Simulation summary

rhombohedral NbBSe (R-3m) was studied in rVV10, where its lowest ω<sub>opt</sub>(Γ) (< 0 if imaginary) equals 98.08 1/cm.

Within MACE-MPA-0 (machine-learned potential), tetragonal ZnMn<sub>2</sub>Sc<sub>3</sub> (P4/mmm) is found to have an elastic stiffness coefficient c<sub>44</sub> of 50.26 GPa, a Poisson's ratio (Hill) of 0.270, a polycrystalline longitudinal sound velocity of 4.607 km/s, a shear sound speed (polycrystalline) of 2.585 km/s and a Θ<sub>D</sub> (elastic) of 325.8 K.

Within DFT-PBEsol, Pb2Ge3C (Cm) is found to have an average volume per atom of 23.8 Å^3/atom.

Within MACE-MPA-0 (machine-learned potential), MgHfZnGa (Pmmm) (remark: without LO-TO splitting) is found to have an ω<sub>max</sub>(Γ) of 255 1/cm.

Within DFT-HSE06, monoclinic Sn<sub>3</sub>SiGe<sub>4</sub> (Cm) (under uniaxial strain of +3% in the [001] direction) is found to have a DOS within ~0.2 eV of E<sub>F</sub> of 0.032 states/eV per atom, an E<sub>strained</sub> − E<sub>unstrained</sub> of 6.543 meV atom⁻¹ and an applied uniaxial stress (σ > 0 for tension) of 2.668 GPa.

rhombohedral TeS<sub>2</sub> (tellurium disulfide) (R-3m) ((0001)-plane biaxial strain: -2%) was studied in r2SCAN+D3(BJ), where its average volume per atom equals 24.2 Å^3/atom.

Within BEEF-vdW, tetragonal InPtY<sub>2</sub> (P4/mmm) is found to have a DOS within ~0.2 eV of E<sub>F</sub> of 0.654 states/eV per atom.

cubic Ga<sub>12</sub>Mn (Im-3) was studied in DFT-r2SCAN (remark: doubtful; without LO-TO splitting), where its ω<sub>max</sub>(Γ) equals 176 1/cm.

cubic AgNi<sub>3</sub>N (Pm-3m) (+3% (001) biaxial strain, out-of-plane dimension fixed) was studied in PET-OMat-S (machine-learned potential), where its lowest ω<sub>opt</sub>(Γ) (< 0 if imaginary) equals 124.1 1/cm.

Within DFT (LDA), orthorhombic Ga<sub>4</sub>As<sub>3</sub>Sb (Amm2) (remark: doubtful: it includes the strain energy of another functional's geometry) is found to have a formation energy of -0.23 eV/atom.

Within DFT-HSE06, CaNbB4 (P6/mmm) is found to have a DOS within ~0.2 eV of E<sub>F</sub> of 0.308 states/eV per atom, a G<sub>Hill</sub> of 195.3 GPa, a VRH Young's modulus of 439.8 GPa, an elastic stiffness coefficient c<sub>11</sub> of 520.8 GPa, an elastic stiffness coefficient c<sub>12</sub> of 56.07 GPa and an elastic stiffness coefficient c<sub>13</sub> of 61.92 GPa.

Within HSE12s, tetragonal Nb<sub>2</sub>S (P4/nmm) is found to have a DOS within ~0.4 eV of E<sub>F</sub> of 0.447 states/eV per atom.

rhombohedral NiPdF<sub>6</sub> (R-3) ([0001], [11-20] shear strain component = +1.5%) was studied in DFT-r2SCAN, where its lowest ω<sub>opt</sub>(Γ) (< 0 if imaginary) equals 161.2 1/cm.

monoclinic TiHf<sub>2</sub>Ba<sub>3</sub>P<sub>6</sub> (C2/m) was studied in PET-MAD-S 1.6 (machine-learned potential), where its average volume per atom equals 24.0 Å^3/atom.

trigonal Al<sub>6</sub>P<sub>2</sub>AsSb<sub>3</sub> (P3m1) ((11-20)-plane biaxial strain: -1.5%) was studied in PET-OMAD-S (machine-learned potential), where its lowest ω<sub>opt</sub>(Γ) (< 0 if imaginary) equals 33.41 1/cm.

monoclinic GaVO<sub>4</sub> (gallium orthovanadate) (C2/m) was studied in DFT-PBEsol, where its average volume per atom equals 11.3 Å^3/atom.